{"formula": "RbCsSe", "sg": "P42/mmc", "xc": "PBEsol", "θ_D from the mean sound velocity [K]": 117.0}
{"formula": "Al9NbTaW", "sg": "Fmm2", "xc": "PBEsol", "θ_D from the mean sound velocity [K]": 527.2}
{"formula": "CsHHfF6", "sg": "P1", "xc": "PBEsol", "θ_D from the mean sound velocity [K]": 123.8}
{"formula": "Ba3Lu4O9", "sg": "R32", "xc": "PBEsol", "θ_D from the mean sound velocity [K]": 345.4}
{"formula": "Ag2CaSe2", "sg": "P-3m1", "xc": "PBEsol", "θ_D from the mean sound velocity [K]": 235.1}
{"formula": "AlZn2NaTe4", "sg": "I-42m", "xc": "optPBE-vdW", "θ_D from the mean sound velocity [K]": 171.4}
{"formula": "GaB4As5", "sg": "Cm", "xc": "PET-MAD-S 1.6 (machine-learned potential)", "θ_D from the mean sound velocity [K]": 561.2}
{"formula": "CaPt2Sn", "sg": "P4/mmm", "xc": "HSE06", "θ_D from the mean sound velocity [K]": 180.4}
{"formula": "Ga5P3Sb2", "sg": "I-4m2", "xc": "PBEsol", "θ_D from the mean sound velocity [K]": 335.9}
{"formula": "WZrBaO6", "sg": "P312", "xc": "HSE06", "θ_D from the mean sound velocity [K]": 331.4}
{"formula": "Au2CuAsSe4", "sg": "I-42m", "xc": "PBEsol", "θ_D from the mean sound velocity [K]": 151.2}
{"formula": "CsCP", "sg": "R3m", "xc": "PET-OMat-S (machine-learned potential)", "θ_D from the mean sound velocity [K]": 99.97}
{"formula": "AlCuY2", "sg": "P4/mmm", "xc": "HSE06", "θ_D from the mean sound velocity [K]": 339.0}
{"formula": "Ga2CuLiSe4", "sg": "I-42m", "xc": "PBEsol", "θ_D from the mean sound velocity [K]": 259.6}
{"formula": "Cd2GeSiN4", "sg": "I-4", "xc": "PBEsol", "θ_D from the mean sound velocity [K]": 508.9}
{"formula": "LuAlO3", "sg": "P21/m", "xc": "PBEsol", "θ_D from the mean sound velocity [K]": 452.6}